First-principles data

- bare β-Ga2O3(010), C atom (in C5H7O2; bonded to 3 H and C; one of 2 alike) of reacted acetylacetone (enol) (split into C5H7O2 (on Ga) and H (on O)), coverage 0.73 per nm²: PBEsol ΔSCF on r2SCAN+rVV10 geometries (remark: its lab check passed, but had no case like this; the surface is metastable, as it has a lower form; other products may be lower) binding energy Eb of the carbon 1s level with respect to the vacuum level of the surface without adsorbates (calibrated to one measured line) 291.00 eV
- Mo(110) with 0.9 F per nm² on its terrace, etch step *Mo + *F → MoF(g) (the Mo is an adatom, and takes F from the terrace), 1.12 nm² cell: transition-state theory on RPBE//r2SCAN+rVV10 (remark: not checked against measurements; a higher saddle may lie on the way; the products lie above the transition state) decimal logarithm of the rate constant for surmounting the barrier (s⁻¹) at T = 25 °C 7.9, decimal logarithm of the rate constant for surmounting the barrier (s⁻¹) at T = 250 °C 10.1, decimal logarithm of the rate constant for surmounting the barrier (s⁻¹) at T = 600 °C 11.3
- a-Si3N4 surface bearing 4.3 NH2 groups and 4.3 NH groups per nm², tetraisopropoxohafnium adsorbed, A = 2.33 nm² per cell: r2SCAN+rVV10 (remark: not checked against measurements; one patch of a glass that a learned potential made; the slab has a lower form) energy change on adsorption of the intact molecule (negative if bound) -2.09 eV
- monoclinic HfO2 (P21/c), Hf_i defect, total magnetization (μB): 0 for q = 0, 1 for q = -1: r²SCAN (remark: from an extrapolated curve; such values missed their lab check) reorganization energy in charge state -1, from the optimized geometry of charge state 0 1.01 eV
- gas-phase bond fission of POF2 yielding POF + F: r2SCAN-D4//ωB97X-D3(BJ) (remark: not checked against measurements) BDE(0 K) 3.53 eV
- an O vacancy in amorphous InGaZnO4 (cooled at 270 K/ps), mean over O sites bonded to 2 In + 2 Ga: r²SCAN (remark: a learned potential made the glass; not checked against measurements) energy relative to the average O site, charge +2 0.06 eV
- rhombohedral LiNbO3 (R3c), F_O defect: r²SCAN nearest-neighbor F-Li distance (charge state 0) 1.97 Å, displacement of F from the lattice site in charge state 0 0.13 Å
- diamond (C), N_i defect, -1 charge state, 1 × 10²⁰ defects per cm³, excluding phonon scattering by free carriers: r2SCAN + T-matrix and Boltzmann transport (remark: this method missed its lab check on dopants that give free carriers) κ_lat(200 K) 1960 W m⁻¹ K⁻¹, κ_lat(400 K) 651 W m⁻¹ K⁻¹, κ_lat(600 K) 498 W m⁻¹ K⁻¹
- CCHCCH2O adsorbed on Ru(10-11): optB88-vdW//rev-vdW-DF2 (remark: the same calculation in rev-vdW-DF2 missed its lab check) energy of formation from CH4(g), H2O(g) and H2(g) 3.37 eV
- a-GaZnO (Ga:Zn = 2:1), O atom (bonded to 3 Ga; 3.79 Å from the defect) at interstitial H (charge -1; as a hydroxyl; nearest metals Ga at 2.5 Å, Ga at 2.5 Å, Zn at 2.6 Å, Zn at 2.7 Å and Ga at 3.1 Å): HSE06 on r2SCAN geometries (remark: such values missed their lab check; a learned potential made the glass; metals trap two of the electrons, and in HSE06 such forms are almost never as stable as charge +1; includes a lasting rearrangement of the glass) ¹⁷O C_Q 5.75 MHz
- surface obtained by adsorbing 6.2 HCl per nm² on the bare (111) face of bixbyite-structured Y2O3, surface area of 1.94 nm² per cell: r2SCAN+rVV10 (remark: a rebuilt layer, which a real surface needn't reach) mean net Bader charge before modification, lifted surface O atoms bonded to 2 added H atoms -1.48 e, ⟨q_Bader⟩ after modification, lifted surface O bonded to 2 added H -1.22 e
- 3C-SiC (F-43m), As on C's site, charge +1: r²SCAN isotropic on-site force constant of As 26.9 eV/Å²
- O-site N dopant in amorphous InGaZnO (In/Ga/Zn = 10/1/1), in place of an O atom that had three In nearest neighbors at 2.07, 2.10 and 2.16 Å: DD-PBE0 (remark: a learned potential made the glass; not checked against measurements, and a related check on crystals missed; one site in one model) (+/−) level's depth below the conduction band minimum 0.47 eV, (+/−) level relative to the valence band maximum 2.33 eV
- amorphous InGaZnO_x (In/Ga/Zn molar ratio 5/1/3), O atom (bonded to 2 In and 1 Ga; 2.68 Å from the defect) at an O vacancy holding one H (charge +1; as H on metal; the missing O was bonded to 3 In and 1 Ga; nearest metals Ga at 1.8 Å, In at 2.2 Å, In at 2.3 Å, In at 2.3 Å and In at 3.4 Å): r²SCAN (remark: such values missed their lab check; a learned potential made the glass) ¹⁷O C_Q -3.95 MHz, EFG asymmetry parameter η 0.88
- gaseous [LiF]2: PBE0-D3(BJ) distance from the central Li to the ligand F atom 1.725 Å, IAO net atomic charge on the central lithium atom 0.91 e, central-atom Li charge from Bader charge analysis 0.92 e, M···M distance (M = central atom) 2.214 Å
- HF adsorbed on the clean Ag(111) surface, molecular adsorption, coverage 0.87 nm⁻²: r2SCAN+rVV10 nearest nonbonded approach of adsorbate F to surface Ag 2.89 Å, largest change in d(F–H) from the free to the adsorbed molecule 0.013 Å
- dissociative electron attachment to gas-phase V(OH)3 producing V(OH)2⁻ and OH: ωB97M-V//ωB97X-D3(BJ) (remark: not checked against measurements; a ground state's spin is unsure; spin-contaminated) 0 K thermochemical limit for the reaction 3.62 eV
- gas-phase dissociation InF3(NCMe)⁻ (in loosely held pieces) → InF2(NCMe)⁻ (as loosely held pieces) + F, NCMe: acetonitrile: ωB97M-V//ωB97X-D3(BJ) (remark: not checked against measurements) dissociation energy at 0 K 3.58 eV
- amorphous TiO2 with 4.1 OH per nm², reaction MoCl5 → MoCl4* + Cl* at a full inhibitor layer of butylphosphonic acid (bound by BuPO3H2 + OH* → PC4H10O3* + H2O; 3.4 per nm²), less one molecule per cell,, 1.46 nm² cell, gas at 10 Pa: transition-state theory on r2SCAN+rVV10 (remark: not checked against measurements; from a constrained structure, not a true saddle; one patch of a glass that a learned potential made; the reference layer relaxed to a lower form; with estimated vibrations) log10 of the attempt frequency for reaction from the adsorbed state in s⁻¹ at 400 °C 13.2, decadic logarithm of the rate coefficient in s⁻¹ for reaction out of the adsorbed state at 400 °C 3.7
- SiH4 adsorbed on amorphous SiO2 with 4.1 F per nm², molecular adsorption, coverage 0.69 nm⁻²: RPBE-D3//r2SCAN+rVV10 (remark: not checked against measurements; one small patch, and a learned potential made the glass; the surface is metastable, as it has a lower form) binding energy to the surface (negative if bound) -0.26 eV
- ZnEt2 adsorbed on fluorinated bixbyite In2O3(111), with 10.1 F per nm², coverage 0.56 per nm², reacted: split into ZnC2H5 (on F) and C2H5 (on O), 1 Zn-C bond opened: rev-vdW-DF2//r2SCAN+rVV10 (remark: not checked against measurements; electrons probably enter the slab's conduction band, so it's sensitive to the cell and method; one of several forms of this termination; other products may be lower) reactive adsorption energy from the gas (negative if exothermic) -2.34 eV
- single Mo adatom on a 1-ML pseudomorphic Ir overlayer on Rh(111): RPBE (remark: the same calculation in r2SCAN+rVV10 missed its lab check on metal adatoms; the added element's arrangement is assumed) adatom adsorption energy, E_ads = E(slab+atom) − E(slab) − E(atom) -4.791 eV
- Ca–Tl pair (neutral atoms, isolated), lowest state found, E(AB) − E(A) − E(B): scalar-relativistic CCSD(T) (remark: not checked against measurements; lacks spin-orbit coupling, which matters here) energy relative to the separated atoms at R = 1.6 Å 20.74 eV, energy relative to the separated atoms at R = 1.8 Å 10.67 eV, energy relative to the separated atoms at R = 2 Å 5.497 eV, energy relative to the separated atoms at R = 2.2 Å 2.797 eV, energy relative to the separated atoms at R = 2.4 Å 1.423 eV, energy relative to the separated atoms at R = 2.6 Å 0.540 eV
- gas-phase dissociative electron attachment e⁻ + Zn(CH2SiMe3)Cl → ZnCl⁻ + CH2SiMe3: B2GP-PLYP-D3(BJ)//ωB97X-D3(BJ) (remark: not checked against measurements) 0 K thermochemical limit for the reaction 1.12 eV
- gas-phase ion-pair formation e⁻ + Si(NMe2)2(NEtMe) → Si(NMe2)2⁺ + NEtMe⁻ + e⁻: r2SCAN-D4//ωB97X-D3(BJ) (remark: not checked against measurements) 0 K thermochemical limit for the reaction 8.73 eV
- gas-phase reaction AsCl2I → AsCl2 + I: a collision-limit estimate on ωB97M(2)//PBE0-D3(BJ) (remark: not checked against measurements) upper-bound log10 k(p→∞) at 200 °C, with k in s⁻¹ -4.4, upper-bound log10 k(p→∞) at 300 °C, with k in s⁻¹ -0.8, upper-bound log10 k(p→∞) at 400 °C, with k in s⁻¹ 1.7
- amorphous sp²-bonded BN, one Ne atom, at one cell's lowest site, centred 3.01 Å from the nearest atom of the undisturbed glass, closest contact Ne to B 3.07 Å: r2SCAN+rVV10 (remark: not checked against measurements; the glass is a bond-switching model; bonds of the glass change; counted from a lower form of the glass) ΔE_sol (free gas → dissolved state, negative if exothermic) -0.19 eV, ZPE correction to E_sol 0.01 eV
- CuAu-ordered Ga0.5Al0.5As, P_i defect, ordered alloy, chemical potentials referenced to the elemental phases: HSE06 (remark: a lower state may be missing; not checked against measurements) defect formation energy E^f for a mid-gap Fermi level 3.05 eV, q minimizing the formation energy E_f(q) at EF = Eg/2 above the VBM -1 e, formation energy (charge +1, Fermi level at VBM) 2.29 eV, formation energy (charge -1, Fermi level at VBM) 3.98 eV
- amorphous AuAl2 (a-AuAl2), amorphized by a melt-quench cycle: r2SCAN on PBEsol geometries (remark: a learned potential made the glass) approximate Au share of the PDOS at EF 59 %, approximate Al share of the PDOS at EF 41 %
- HfSiO4 (amorphous), one H2O molecule, single-cell bottleneck, center-to-nearest-atom distance 1.93 Å in the pristine glass, closest approach 1.71 Å between H and O, evaluated at the transition state: r2SCAN+rVV10 (remark: a learned potential made the glass; for the intact gas, which may also react with the glass; the gas only turns or shifts at the saddle; the barrier is only a lower bound for its path) 7th highest harmonic frequency of the guest (host atoms fixed) 520 cm⁻¹, 8th highest harmonic frequency of the guest (host atoms fixed) 330 cm⁻¹
- rhombohedral KNbO3: DD-PBE0 on r2SCAN+rVV10 geometries (remark: one mode may be slightly unstable) calculated band-gap energy 3.73 eV
- CH3CC* → CH2CC* + H* on the Si-terminated TaSi2(10-12) surface: r2SCAN+rVV10//rev-vdW-DF2 (remark: the same calculation in rev-vdW-DF2 missed its lab check) activation energy (Ea) relative to the adsorbed reactant state 1.40 eV